Simulation summary

Compound	Symmetry	Method	DOS at the Fermi level [per eV per atom]
LaAu₅In	P4/nmm	r²SCAN	0.44
La₂Rh₃PdAs₄	P-4m2	r²SCAN	0.55
Rh₂CuB	Cmcm	r²SCAN	0.67
Rb₄U₃Se₁₀	I4/mmm	r2SCAN+rVV10	0.36